DFT results

1. (100) HfTaN surface (P4/nmm), film thickness 6.5 Å: vdW-DF-cx electronic DOS in a window of about ±0.2 eV centered on the Fermi energy 0.663 states/eV per atom
2. (11-20) TiTa2WN4 surface (P3m1), film thickness 7.2 Å: DFT-HSE06 (remark: doubtful: it includes the strain energy of another functional's geometry) surface energy per unit area 3.15 J m-2